LDA predicts that V₂Sn intermetallic (I4/mmm, tetragonal) has a DOS near EF (about ±0.2 eV) of 0.713 states/eV per atom and a mean Fermi velocity ⟨vF⟩ of 3.100 10⁵ m/s.

r2SCAN+D3(BJ) gives Al₃GaSbPAs₂ (Imm2, orthorhombic) (Imm2 order with 100% unlike pairs) a directionally averaged hole effective mass (harmonic mean) of 0.241 m0 and an energy relative to the ordered Amm2 structure of 9.354 meV atom⁻¹.

HSE predicts that Ca2Ge4Se3S3 (P2/m) (on the lattice of Ca2Sn4Se3S3) has a theoretical direct gap Eg,dir of 1.117 eV and a directionally averaged hole effective mass (harmonic mean) of 0.277 m0.

GGA-PBEsol gives Mn₅In intermetallic (Cmmm, orthorhombic) (-2% uniaxial strain along [010]) an average volume per atom of 12.2 Å^3/atom.

vdW-DF2 predicts that InAl₄P₂Sb₃ (Imm2, orthorhombic) (-0.75% uniaxial strain along [001]) has an effective mass of electrons of 0.06 m0.

PET-OMAD-S (machine-learned potential) predicts that HfCrN (P4/nmm) (+2% uniaxial strain along [001]) has an average volume per atom of 11.8 Å^3/atom.

MACE-MPA-0 (machine-learned potential) gives Ga3AlN2As2 (Pm) an average volume per atom of 16.8 Å^3/atom.

PET-OMat-S (machine-learned potential) predicts that Ni₆ZnIn intermetallic (P6̄m2, hexagonal) has an average volume per atom of 12.2 Å^3/atom.

r2SCAN+D3(BJ) predicts that W₂TaS₂Se₄ (P3m1, trigonal) (at 4 GPa) has a DOS near EF (about ±0.2 eV) of 0.285 states/eV per atom.

LDA gives Ca₂MnO₄ (calcium manganese oxide) (I4/mmm, tetragonal) (on the lattice of Ca2TaO4) a total magnetic moment per atom of 0.43 μ_B/atom.

MACE-MPA-0 (machine-learned potential) gives Sc₄SbTe₃ (Pmm2, orthorhombic) (remark: without LO-TO splitting) a highest optical phonon frequency at Γ of 195 1/cm.

GGA-PBEsol gives Ga6AlBN4As4 (P1) an average volume per atom of 15.5 Å^3/atom.

GGA-PBEsol gives PbSiCl₆ (Fm3̄m, cubic) an effective mass of electrons of 0.32 m0.

r²SCAN predicts that SnGe₂SiO₈ (Cmmm, orthorhombic) (+1.6% uniaxial strain along [010], other dimensions held) has an average nearest-neighbour interatomic distance of 1.862 angstrom, a shortest center-to-vertex distance in the Ge coordination polyhedron of 1.905 angstrom and a longest Ge bond length in the first coordination shell of 1.920 angstrom.

SevenNet-l3i5 (machine-learned potential) predicts that LaGeNbO₆ (P3̄1c, trigonal) has a B0 of 135 GPa.

r²SCAN gives Hg₃MgS₂Se₂ (R3m, rhombohedral) (on the lattice of MgCd3S2Se2) a B0 of 59 GPa.